Simulation summary

[PBEsol] CsSrBi [P4/nmm] (remark: doubtful): ε∞ (isotropic average) = 7.092, orientationally averaged refractive index in the long-wavelength limit = 2.663
[PBEsol] WRu₁₂ [#204]: lowest zone-centre optic mode frequency (negative when imaginary) = 97.78 cm⁻¹